Calculated properties

formula	case	method	remark	¹⁷O quadrupole coupling C_Q (eQV_zz/h) [MHz]
amorphous InGaZnO4 generated with a cooling rate of 270 K/ps	O atom (bonded to 1 In, 1 Ga and 1 Zn; 3.28 Å from the defect) at an O vacancy (charge +2; the missing O was bonded to 2 In and 1 Ga; nearest metals In at 2.6 Å, In at 2.6 Å, Zn at 2.8 Å, In at 2.9 Å and Ga at 3.1 Å)	LAK on r2SCAN geometries	such values missed their lab check; a learned potential made the glass	4.57